{"compound": "gaseous SeCl(NEtMe)", "system": "name: chloro(ethylmethylamido)selenium", "method": "B2GP-PLYP-D3(BJ)//ωB97X-D3(BJ)", "remark": "not checked against measurements; the ion is at best metastable", "adiabatic ionization energy (AIE) [eV]": 8.01}